Calculated properties

| Crystal | Symmetry | Case | Functional | Remark | Result |
|---|---|---|---|---|---|
| c-BN | - | B(N) center, in its lowest form at each charge | HSE06 hybrid DFT | not checked against measurements | variation in defect formation energy with Fermi level at the top of the valence band, charge state -2, isotropic volume change of -1.5% 211 meV; variation in defect formation energy with Fermi level at the top of the valence band, charge state -2, isotropic volume change of +1.5% -212 meV; formation energy shift for q = -2 at EF = EV under -2% in-plane biaxial strain on (001), energetically preferred orientation 221 meV; formation energy shift for q = -2 at EF = EV under +2% in-plane biaxial strain on (001), energetically preferred orientation -813 meV; formation enthalpy change of the defect in charge state -2 with uniaxial loading along [110] to -1% strain, preferred orientation, Fermi energy at the valence-band edge 4 meV; formation enthalpy change of the defect in charge state -2 with uniaxial loading along [110] to +1% strain, preferred orientation, Fermi energy at the valence-band edge -207 meV |
| monoclinic HfO2 | P21/c | H(i)–W(Hf) complex, in its lowest form at each charge | HSE06 hybrid DFT | the supercell may bias an open shell's anisotropy; not checked against measurements | formation energy relative to the unstrained crystal at -1.5% hydrostatic volume strain, defect charge 0 -55 meV; formation energy relative to the unstrained crystal at +1.5% hydrostatic volume strain, defect charge 0 63 meV; formation energy at -2% (001) biaxial strain relative to the unstrained crystal, q = 0 57 meV; formation energy at +2% (001) biaxial strain relative to the unstrained crystal, q = 0 -40 meV; change in defect formation energy at -1% strain under uniaxial stress along [100], charge state 0 -17 meV; change in defect formation energy at +1% strain under uniaxial stress along [100], charge state 0 15 meV |
| Si | - | Li(i) center, in its lowest form at each charge | HSE06 hybrid DFT | - | variation in defect formation energy with Fermi level at the top of the valence band, charge state +1, isotropic volume change of -1.5% 58 meV; variation in defect formation energy with Fermi level at the top of the valence band, charge state +1, isotropic volume change of +1.5% -56 meV; formation enthalpy change of the defect in charge state +1 with -2% equibiaxial strain in the (001) plane, Fermi energy at the valence-band edge 196 meV; formation enthalpy change of the defect in charge state +1 with +2% equibiaxial strain in the (001) plane, Fermi energy at the valence-band edge 79 meV; strain-induced shift in formation energy for charge state q = +1 with EF at the valence band maximum, uniaxial stress along [110], ε = -1% 96 meV; strain-induced shift in formation energy for charge state q = +1 with EF at the valence band maximum, uniaxial stress along [110], ε = +1% 18 meV |
| CaF2-type NiSi2 | - | Li(Ni) center | DFT (PBEsol) | not checked against measurements | hydrostatic strain-induced shift in formation energy at ΔV/V = -1.5% 58 meV; hydrostatic strain-induced shift in formation energy at ΔV/V = +1.5% -65 meV; change in defect formation energy at -2% biaxial strain in the (001) plane -68 meV; change in defect formation energy at +2% biaxial strain in the (001) plane -72 meV; strain-induced shift in formation energy, uniaxial stress along [100], ε = -1% -1 meV; strain-induced shift in formation energy, uniaxial stress along [100], ε = +1% -20 meV |